Computed values

[HSE03] In₂GaSb₃ (010) surface (Imm2), 20.3 Å thin film: E_vac − E_CBM = 4.03 eV